Computed values

| compound | case | functional | remark | core-level Al 2p3/2 binding-energy shift (relative to the substrate's own line) [eV] |
|---|---|---|---|---|
| amorphous Al2O3 surface at a coverage of 7.2 F atoms per nm² | surface Al atom (bonded to F and 3 O, and to O of the adsorbate; 1.5 Å below the adsorbate-free surface's top heavy atom) beside intact adsorbed AlMe2(OiPr), adsorbed at an areal density of 0.90/nm² | PBEsol ΔSCF on r2SCAN+rVV10 geometries | its lab check passed, but had no case like this; one small patch, and a learned potential made the glass; the surface is metastable, as it has a lower form; a bond of the surface opens | 0.35 |